First-principles data

At the r²SCAN level, CaRuInGe2 (calcium ruthenium indium germanide) (space group P4/nmm, #129) (spin polarization neglected) shows a ΔHf of -0.36 eV atom⁻¹.

According to r2SCAN+U, BaLa2MnO6 (barium lanthanum manganese oxide) (space group F-43m, #216) has a magnetic moment per atom of 0.00 μB/atom.

According to r²SCAN, Ni2Pd3H (nickel palladium hydride) (space group I4/mmm, #139) has a maximum local moment m_max of 0.87 μB, a saturation magnetisation μ_0M_s of 0.40 T, a magnitude of the spin polarization at the Fermi level of 79 % and an E(lowest non-FM order) − E(FM) of 15 meV per magnetic atom.

According to r²SCAN, CaAg2F8 (calcium silver fluoride) (space group P4/mcc, #124) has an energy cost of F2 loss of 1.69 eV per molecule and a weight fraction released as F2 in the first step of 9.3 %.